Within r²SCAN, TiHf2NbO8 (titanium hafnium niobium oxide) [No. 3] (-1.5% uniaxial strain along [010]) is found to have a net magnetic moment μ of 0.08 μB/atom.
Within DFT-LDA, ordered AlSe0.75S0.25 [No. 156] is found to have a calculated minimum direct band gap of 2.009 eV.